First-principles data

compound	method	migration barrier [eV]
Si¹⁺–Si³⁺–O diffusion pathway for boron in Si(001)/SiO2 interface model A (entry 6, d_Si–Si = 2.38 Å, θ_Si–O–Si = 134°) in the +1 charge state	PET-MAD (a learned potential)	1.81
S migrating along the Si³⁺–O–Si³⁺ bridge at the Si(110)/SiO2 interface (model B, site 25, ∠Si–O–Si = 138°)	DFT-HSE06	0.24
As jump along Si(0)-Si(II)-O in model E of the Si(110)–SiO2 interface (entry no. 30, Si-Si distance 2.35 Å, Si-O-Si angle 138°)	r²SCAN (VASP, on a learned potential's structure, mesh: 2)	0.87
Si hopping along O-Si⁴⁺-O in amorphous SiO2, model B (around 110: Si-O-Si 144° and 135°)	PET-MAD (a learned potential)	0.0300
H migration along the Si⁰-Si³⁺-O path at the Si(110)/SiO2 interface (model H, entry 52, Si-Si bond length 2.31 Å, Si-O-Si angle 146°)	PET-MAD (a learned potential)	1.47
P migration along Si²⁺-O-Si⁴⁺ at the Si(111)/SiO2 interface under +0.4% strain (model A, across site 5, Si-O-Si angle 130°)	DFT-HSE06	1.90
oxygen diffusion along O–Si⁴⁺–O around site 12 in model A of the Si(001)/SiO2 interface (Si–O–Si bond angles of 136° and 139°)	HSE06 (VASP, on relaxed structures, arrangements: 3, test path: True)	0.78